First-principles data

Ti3Fe4Ge4 (space group Immm); r2SCAN; Fermi-level DOS projected onto Ti 3d orbitals (per eV per Ti atom): 0.91; Fermi-level DOS projected onto Fe 3d orbitals (per eV per Fe atom): 0.59; Fermi-level DOS projected onto Ge 4s orbitals (per eV per Ge atom): 0.005; Fermi-level DOS projected onto Ge 4p orbitals (per eV per Ge atom): 0.13
monoclinic Ti2HfSe4 (space group C2/m); r2SCAN; Fermi-level DOS projected onto Hf 5d orbitals (per eV per Hf atom): 0.57; Fermi-level DOS projected onto Ti 3d orbitals (per eV per Ti atom): 0.77; Fermi-level DOS projected onto Se 4p orbitals (per eV per Se atom): 0.061
trigonal Ir2SrBa3O9 (space group P-3m1); r2SCAN; Fermi-level DOS projected onto Ba 5d orbitals (per eV per Ba atom): 0.028; Fermi-level DOS projected onto Sr 4d orbitals (per eV per Sr atom): 0.023; Fermi-level DOS projected onto Ir 5d orbitals (per eV per Ir atom): 0.62; Fermi-level DOS projected onto O 2p orbitals (per eV per O atom): 0.11
tetragonal Al4Au3La2Si (space group P-4m2); r2SCAN; Fermi-level DOS projected onto La 5d orbitals (per eV per La atom): 0.60; Fermi-level DOS projected onto La 4f orbitals (per eV per La atom): 0.081; Fermi-level DOS projected onto Au 5d orbitals (per eV per Au atom): 0.071; Fermi-level DOS projected onto Al 3p orbitals (per eV per Al atom): 0.28; Fermi-level DOS projected onto Si 3p orbitals (per eV per Si atom): 0.19
cubic Ga3IrSc (space group Pm-3m); r2SCAN; Fermi-level DOS projected onto Sc 3d orbitals (per eV per Sc atom): 0.58; Fermi-level DOS projected onto Ir 5d orbitals (per eV per Ir atom): 0.49; Fermi-level DOS projected onto Ga 4s orbitals (per eV per Ga atom): 0.049; Fermi-level DOS projected onto Ga 4p orbitals (per eV per Ga atom): 0.19
orthorhombic FeMoB2 (space group Amm2); r2SCAN; Fermi-level DOS projected onto Mo 4d orbitals (per eV per Mo atom): 0.64; Fermi-level DOS projected onto Fe 3d orbitals (per eV per Fe atom): 0.73; Fermi-level DOS projected onto B 2p orbitals (per eV per B atom): 0.082
MoMn4Ga (space group F-43m); r2SCAN; Fermi-level DOS projected onto Mo 4d orbitals (per eV per Mo atom): 1.27; Fermi-level DOS projected onto Mn 3d orbitals (per eV per Mn atom): 0.89; Fermi-level DOS projected onto Ga 4s orbitals (per eV per Ga atom): 0.028; Fermi-level DOS projected onto Ga 4p orbitals (per eV per Ga atom): 0.29
tetragonal CoMnTiHf (space group P4mm); r2SCAN; Fermi-level DOS projected onto Hf 5d orbitals (per eV per Hf atom): 0.21; Fermi-level DOS projected onto Ti 3d orbitals (per eV per Ti atom): 0.23; Fermi-level DOS projected onto Mn 3d orbitals (per eV per Mn atom): 0.26; Fermi-level DOS projected onto Co 3d orbitals (per eV per Co atom): 0.15
tetragonal GaNb4Ge (space group P4/mcc); r2SCAN; Fermi-level DOS projected onto Nb 4d orbitals (per eV per Nb atom): 0.83; Fermi-level DOS projected onto Ga 4s orbitals (per eV per Ga atom): 0.008; Fermi-level DOS projected onto Ga 4p orbitals (per eV per Ga atom): 0.076; Fermi-level DOS projected onto Ge 4s orbitals (per eV per Ge atom): 0.006; Fermi-level DOS projected onto Ge 4p orbitals (per eV per Ge atom): 0.067
orthorhombic InZn2Sr3 (space group Cmmm); r2SCAN; Fermi-level DOS projected onto Sr 4d orbitals (per eV per Sr atom): 0.65; Fermi-level DOS projected onto Zn 3d orbitals (per eV per Zn atom): 0.004; Fermi-level DOS projected onto In 5s orbitals (per eV per In atom): 0.046; Fermi-level DOS projected onto In 5p orbitals (per eV per In atom): 0.73
Sc2IrPt (space group Fm-3m); r2SCAN; Fermi-level DOS projected onto Sc 3d orbitals (per eV per Sc atom): 0.33; Fermi-level DOS projected onto Ir 5d orbitals (per eV per Ir atom): 0.47; Fermi-level DOS projected onto Pt 5d orbitals (per eV per Pt atom): 0.32
tetragonal Ir3TiLa2Si4 (space group P-4m2); r2SCAN; Fermi-level DOS projected onto La 5d orbitals (per eV per La atom): 0.68; Fermi-level DOS projected onto La 4f orbitals (per eV per La atom): 0.12; Fermi-level DOS projected onto Ti 3d orbitals (per eV per Ti atom): 1.25; Fermi-level DOS projected onto Ir 5d orbitals (per eV per Ir atom): 0.56; Fermi-level DOS projected onto Si 3p orbitals (per eV per Si atom): 0.40
tetragonal Rh4La2P3 (space group I-4m2); r2SCAN; Fermi-level DOS projected onto La 5d orbitals (per eV per La atom): 0.26; Fermi-level DOS projected onto La 4f orbitals (per eV per La atom): 0.045; Fermi-level DOS projected onto Rh 4d orbitals (per eV per Rh atom): 0.29; Fermi-level DOS projected onto P 3p orbitals (per eV per P atom): 0.17
Hf2Zr3Ga3 (space group P63/mcm); r2SCAN; Fermi-level DOS projected onto Hf 5d orbitals (per eV per Hf atom): 1.00; Fermi-level DOS projected onto Zr 4d orbitals (per eV per Zr atom): 1.14; Fermi-level DOS projected onto Ga 4s orbitals (per eV per Ga atom): 0.007; Fermi-level DOS projected onto Ga 4p orbitals (per eV per Ga atom): 0.14
hexagonal AgTi2C (space group P63/mmc); r2SCAN; Fermi-level DOS projected onto Ti 3d orbitals (per eV per Ti atom): 0.96; Fermi-level DOS projected onto Ag 4d orbitals (per eV per Ag atom): 0.064; Fermi-level DOS projected onto C 2p orbitals (per eV per C atom): 0.070
cubic InNa (space group Fd-3m); r2SCAN; Fermi-level DOS projected onto In 5s orbitals (per eV per In atom): 0.072; Fermi-level DOS projected onto In 5p orbitals (per eV per In atom): 0.15
NiFe2S4 (space group Fd-3m); r2SCAN; Fermi-level DOS projected onto Ni 3d orbitals (per eV per Ni atom): 0.55; Fermi-level DOS projected onto Fe 3d orbitals (per eV per Fe atom): 0.58; Fermi-level DOS projected onto S 3p orbitals (per eV per S atom): 0.21
monoclinic AuCa3Si2 (space group P21/c); r2SCAN; Fermi-level DOS projected onto Ca 3d orbitals (per eV per Ca atom): 0.35; Fermi-level DOS projected onto Au 5d orbitals (per eV per Au atom): 0.031; Fermi-level DOS projected onto Si 3p orbitals (per eV per Si atom): 0.17
Ti5TaNb2 (space group Cm); r2SCAN; Fermi-level DOS projected onto Ti 3d orbitals (per eV per Ti atom): 1.12; Fermi-level DOS projected onto Ta 5d orbitals (per eV per Ta atom): 0.83; Fermi-level DOS projected onto Nb 4d orbitals (per eV per Nb atom): 1.04
La6Ag2Au (space group P-3m1); r2SCAN; Fermi-level DOS projected onto La 5d orbitals (per eV per La atom): 0.99; Fermi-level DOS projected onto La 4f orbitals (per eV per La atom): 0.13; Fermi-level DOS projected onto Ag 4d orbitals (per eV per Ag atom): 0.065; Fermi-level DOS projected onto Au 5d orbitals (per eV per Au atom): 0.067
orthorhombic SnCu2NaF8 (space group Cmmm); r2SCAN+U; Fermi-level DOS projected onto Cu 3d orbitals (per eV per Cu atom): 1.61; Fermi-level DOS projected onto Sn 5s orbitals (per eV per Sn atom): 0.014; Fermi-level DOS projected onto Sn 5p orbitals (per eV per Sn atom): 0.009; Fermi-level DOS projected onto F 2p orbitals (per eV per F atom): 0.062
LaMgAg4In2 (space group R-3m); r2SCAN; Fermi-level DOS projected onto La 5d orbitals (per eV per La atom): 1.30; Fermi-level DOS projected onto La 4f orbitals (per eV per La atom): 0.089; Fermi-level DOS projected onto Ag 4d orbitals (per eV per Ag atom): 0.061; Fermi-level DOS projected onto In 5s orbitals (per eV per In atom): 0.039; Fermi-level DOS projected onto In 5p orbitals (per eV per In atom): 0.71
Ag5ZnGa6 (space group C2/m); r2SCAN; Fermi-level DOS projected onto Ag 4d orbitals (per eV per Ag atom): 0.063; Fermi-level DOS projected onto Zn 3d orbitals (per eV per Zn atom): 0.010; Fermi-level DOS projected onto Ga 4s orbitals (per eV per Ga atom): 0.11; Fermi-level DOS projected onto Ga 4p orbitals (per eV per Ga atom): 0.35
ScHfNi2Al4 (space group Amm2); r2SCAN; Fermi-level DOS projected onto Sc 3d orbitals (per eV per Sc atom): 0.36; Fermi-level DOS projected onto Hf 5d orbitals (per eV per Hf atom): 0.54; Fermi-level DOS projected onto Ni 3d orbitals (per eV per Ni atom): 0.18; Fermi-level DOS projected onto Al 3p orbitals (per eV per Al atom): 0.12
Sc2NbGe2 (space group P4/mbm); r2SCAN; Fermi-level DOS projected onto Sc 3d orbitals (per eV per Sc atom): 0.37; Fermi-level DOS projected onto Nb 4d orbitals (per eV per Nb atom): 0.59; Fermi-level DOS projected onto Ge 4s orbitals (per eV per Ge atom): 0.003; Fermi-level DOS projected onto Ge 4p orbitals (per eV per Ge atom): 0.11
tetragonal ZnTiHf2 (space group P4/mmm); r2SCAN; Fermi-level DOS projected onto Hf 5d orbitals (per eV per Hf atom): 0.84; Fermi-level DOS projected onto Ti 3d orbitals (per eV per Ti atom): 0.99; Fermi-level DOS projected onto Zn 3d orbitals (per eV per Zn atom): 0.015
tetragonal Bi4Au2Ba (space group P42/mnm); r2SCAN+rVV10; Fermi-level DOS projected onto Ba 5d orbitals (per eV per Ba atom): 0.47; Fermi-level DOS projected onto Au 5d orbitals (per eV per Au atom): 0.11; Fermi-level DOS projected onto Bi 6s orbitals (per eV per Bi atom): 0.041; Fermi-level DOS projected onto Bi 6p orbitals (per eV per Bi atom): 0.52
orthorhombic RuPtO4 (space group Cmmm); r2SCAN; Fermi-level DOS projected onto Pt 5d orbitals (per eV per Pt atom): 0.045; Fermi-level DOS projected onto Ru 4d orbitals (per eV per Ru atom): 0.15; Fermi-level DOS projected onto O 2p orbitals (per eV per O atom): 0.034
monoclinic NiY6S5 (space group C2/m); r2SCAN; Fermi-level DOS projected onto Y 4d orbitals (per eV per Y atom): 0.41; Fermi-level DOS projected onto Ni 3d orbitals (per eV per Ni atom): 0.14; Fermi-level DOS projected onto S 3p orbitals (per eV per S atom): 0.047
monoclinic Ni2Zr3Ge4 (space group C2/m); r2SCAN; Fermi-level DOS projected onto Zr 4d orbitals (per eV per Zr atom): 0.86; Fermi-level DOS projected onto Ni 3d orbitals (per eV per Ni atom): 0.50; Fermi-level DOS projected onto Ge 4s orbitals (per eV per Ge atom): 0.013; Fermi-level DOS projected onto Ge 4p orbitals (per eV per Ge atom): 0.13
tetragonal TiZrMg2 (space group P4mm); r2SCAN; Fermi-level DOS projected onto Zr 4d orbitals (per eV per Zr atom): 0.57; Fermi-level DOS projected onto Ti 3d orbitals (per eV per Ti atom): 1.00
Sc2TaWC4 (space group P2/m); r2SCAN; Fermi-level DOS projected onto Sc 3d orbitals (per eV per Sc atom): 0.17; Fermi-level DOS projected onto Ta 5d orbitals (per eV per Ta atom): 0.29; Fermi-level DOS projected onto W 5d orbitals (per eV per W atom): 0.54; Fermi-level DOS projected onto C 2p orbitals (per eV per C atom): 0.16